Computed values

- triclinic C7H6N4Se (No. 2): DFT-LDA harmonic mean of the directional hole effective masses 2.385 m_e
- monoclinic MgCaAsO4F (No. 15): DFT (PBEsol) harmonic mean of the directional hole effective masses 4.478 m_e